Computed values

When MgMnBi$_2$S$_4$Br$_2$ (110) (space group C2/m, No. 12) (11.1 Å slab) is calculated with HISS (remark: not the ground state), the ionisation energy is 6.64 eV.
We ran GGA-PBEsol on LiVSe$_2$ (11$\bar{2}$0) (space group R3m, No. 160) (10.1 Å slab) and found that its ionisation energy is 4.75 eV.
We ran rev-vdW-DF2 on a thin film exposing the (100) face of Li$_5$CuO$_4$ (with a thickness of about 10 Å, orientation given in the ordered crystal's own axes) and found that its ionisation energy is 4.50 eV.
We ran GGA-PBEsol on ordered BeSn$_{0.5}$Ge$_{0.5}$P$_2$ (100) (space group I$\bar{4}$, No. 82) (13.2 Å slab) (remark: doubtful: the cells may differ in a second way, such as a distortion that only some of them made, so their differences needn't come from the stated change) and found that its ionisation energy is 5.10 eV.